DFT results

| Formula | Space group | System | Theory | Result |
|---|---|---|---|---|
| CuPt-ordered Ga<sub>2</sub>PAs | R3m | (11-20) face, 4.0 Å thick | HSE06@PBE | ionization energy 5.83 eV |
| trigonal WMoSSe<sub>3</sub> | P3m1 | - | PBE+D3(BJ) | lattice constant a 3.245 Å; lattice constant c 12.61 Å |